{"formula": "bare Si(100), with buckled dimers (p(2×2)) versus amorphous Si2N2O with 1.7 NH2, 3.4 OH and 3.4 NH per nm²", "case": "initial uptake of methylsilane with no inhibitor, p_precursor = 10 Pa", "xc": "transition-state theory on optB88-vdW//r²SCAN+rVV10 (no better than guessing on published processes)", "remark": "r2SCAN+rVV10 missed its lab check on sticking probabilities; first steps on ideal surfaces, not a film's selectivity; one patch of a glass that a learned potential made; the slab has a lower form; this approach missed its lab check on selectivity; uptake on bare Si may be too low", "common logarithm of the uptake rate on bare Si normalized to that on Si2N2O at 400 °C": 8.2, "common logarithm of the uptake rate on bare Si normalized to that on Si2N2O at 500 °C": 7.0}